First-principles data

Calculations on the (110) facet of Pt<sub>4</sub>Pd<sub>5</sub>Zn<sub>4</sub> (space group #87) (13.7 Å thick film) with DFT (PBEsol) yield a work function of 5.06 eV.
With revTPSS, we obtain for a neutral vacancy on the arsenic sublattice (V<sub>As</sub>) in GaAl<sub>2</sub>P<sub>2</sub>As (space group #8) (supercell size: 36 atoms, reference: pure elements) (remark: doubtful: it includes the strain energy of another functional's geometry) a formation energy of 3.81 eV.